Simulation summary

Fe<sub>7</sub>Mn<sub>6</sub> in C2/m, #12 | r²SCAN | bulk modulus B: 105 GPa
AlHg<sub>2</sub>CuSe<sub>4</sub> in I-42m, #121 | HSE06 | calculated E<sub>g</sub> (direct): 0.87 eV | calculated band gap in the presence of spin-orbit coupling: 0.78 eV
BaAs<sub>3</sub> in C2/m, #12, (001) facet | r2SCAN+rVV10 | workfunction: 2.20 eV
Hf2TiN2 in R-3m, (01-15) surface | r²SCAN | workfunction: 3.56 eV
In<sub>3</sub>Pt<sub>2</sub>Ca in C2/m, #12 | r²SCAN | net magnetization: 0.00 μ_B/atom
alpha-Zr<sub>2</sub>N<sub>2</sub>S, (10-11) facet | r²SCAN | surface energy σ: 1.07 J m-2
GaTa<sub>4</sub>C<sub>3</sub> in P6<sub>3</sub>/mmc, #194, (10-10) facet | the study of adsorption in BEEF-vdW (on RPBE's structures) | Bayesian error estimate σ for the adsorption energy of hydrogen (BEEF-vdW): 0.15 eV
ScTaN2 in P63/mmc, (10-11) surface | r²SCAN | surface energy σ: 2.72 J m-2
Zn<sub>2</sub>KF<sub>6</sub> in P-31m, #162 | r²SCAN | elongation of the Wulff shape: 1 | flatness of the equilibrium crystal shape: 1.09 | Wulff area fraction of the main facet family: 96 % | surface energy weighted by Wulff facet area fractions: 0.27 J m-2 | nanoparticle formation energy (size 5 nm): -2.382 eV per atom | sphericity of the Wulff shape: 0.90
Ag2BeSiTe4 in I-4 | r2SCAN+rVV10 | bulk modulus B: 53 GPa
PtMgSm in P-62m, #189, (11-20) facet | RPBE | RPBE molecular adsorption energy of N<sub>2</sub>: -0.64 eV
chalcopyrite copper gallium telluride, (110) facet | r2SCAN+rVV10 | E<sub>vac</sub> − E<sub>VBM</sub>: 4.89 eV
AlGaNiO<sub>4</sub> in Imma, #74 | r²SCAN | O<sub>2</sub> release energy: 5.19 eV per molecule | relative mass loss Δm/m<sub>0</sub> for the first O<sub>2</sub> release step: 3.6 %
Sc3Mo2Si3 in P63/mcm, (11-22) surface | r²SCAN | surface energy σ: 1.94 J m-2
Ta<sub>2</sub>Ba<sub>3</sub>O<sub>7</sub> in I4/mmm, #139 | HSE06 | average volume per atom: 14.9 Å^3/atom
In<sub>3</sub>AsS<sub>2</sub> in Pmma, #51 | r2SCANh | formation energy: -0.58 eV per atom
LaSbS<sub>3</sub> in P2<sub>1</sub>/c, #14 | HSE06 | calculated E<sub>g</sub> (direct): 2.65 eV | calculated band gap in the presence of spin-orbit coupling: 2.37 eV
MoIn<sub>2</sub>O<sub>6</sub> in P4<sub>2</sub>/mnm, #136 | r²SCAN (remark: no self-trapped carrier was found) | electron self-trapping energy: 0.00 eV | electron self-trapping energy at a metal or metalloid site: 0.00 eV
ZnMgO<sub>2</sub> in P3m1, #156, aluminum replacing magnesium (Al<sub>Mg</sub>) | a hydrogen-like model (on r2SCAN's band mass) (remark: a hydrogen-like estimate) | deepest defect energy level above the VBM or below the CBM, whichever is closer (DFT-HSE06): 0.08 eV | HSE06 aluminum donor ionization energy: 0.08 eV
B20 CoSi in P213 | RPBE (remark: +2.38 eV on another face) | energy of carbon adsorption with the revised Perdew–Burke–Ernzerhof (RPBE) functional: 3.02 eV
AgC<sub>2</sub>N<sub>3</sub> (silver dicyanamide) in P3<sub>1</sub>21, #152, (11-21) facet | r2SCAN+rVV10 | surface energy σ: 0.28 J m-2
ErNaCl<sub>4</sub> in P2/c, #13 | DD-r2SCANH (remark: 4f levels left out) | calculated E<sub>gap</sub>: 8.30 eV
Cd7ZnTe8 in F-43m | HSE06 with spin-orbit coupling | calculated E<sub>gap</sub>: 1.30 eV
1T-titanium(IV) sulfide, interstitial sodium atom (Na<sub>i</sub>) | the study of a defect (r2SCAN+rVV10, against HSE06's band edges) | ΔH<sub>f</sub> of the defect at E<sub>F</sub> = E<sub>VBM</sub> + E<sub>g</sub>/2 in its most favorable growth limit: 0.39 eV | energy to form the interstitial from its elemental reservoir at a mid-gap Fermi level: -1.82 eV